| Crystal | Space group | Method | Remark | Result |
|---|---|---|---|---|
| Li2Er2B2SeO10 | P21/c | r2SCAN | - | mean atomic volume 10.6 Å³/atom |
| tetragonal Al4 Ni1 Zn1 | I4/mcm, No. 140 | r2SCAN | - | bulk elastic modulus 106 GPa |
| tetragonal As2 Ni4 Pr1 | P4₂/mnm, No. 136 | r2SCAN | 4f moments left out; the magnetic order is undecided | net magnetization 0.05 Bohr magnetons per atom |
| tetragonal B2 Mg2 Rh5 V1 | P4/mbm, No. 127 | r2SCAN | the magnetic order is undecided | maximum local magnetic moment 0.66 Bohr magnetons; saturation magnetisation μ_0M_s 0.00 T; magnitude of the spin polarization at the Fermi level 0.00 %; energetic preference for ferromagnetism over the lowest-lying alternative ordering -2 meV per magnetic atom |
| GeTe2 | I-42d | r2SCAN | - | r2SCAN phonon thermal conductivity in the a direction at 300 K from Boltzmann transport theory 1.27 W m⁻¹ K⁻¹; component of the lattice thermal conductivity tensor along b at 300 K (DFT-r2SCAN, BTE) 1.27 W m⁻¹ K⁻¹; lattice contribution to the c-axis thermal conductivity at 300 K from Boltzmann transport theory at the r2SCAN level 1.90 W m⁻¹ K⁻¹; Λ_50 at 300 K (phonon BTE, r2SCAN) 20.6 nm; direction-averaged phonon thermal conductivity of the isotopically pure crystal at 300 K from the Boltzmann transport equation with r2SCAN 1.51 W m⁻¹ K⁻¹; four-phonon scattering rate of heat-carrying phonons normalized to their total rate at 300 K (Boltzmann equation, r2SCAN functional) 15.0 % |
| Ni2MnTi3(PO4)6 | R3 | r²SCAN+U | - | mean atomic volume 12.1 Å³/atom |
| orthorhombic Ca1 Ge2 O3 | Pnma, No. 62 | r2SCAN | - | E_form -1.81 eV/atom |
| La3AsS6 | Cmc21 | HSE06 | - | calculated E_g (direct) 2.79 eV |